According to r2SCAN+U, TiW₂O₆ in Cmmm has a density of 8.03 g/cm³ and an energy above competing phases of 245 meV/atom.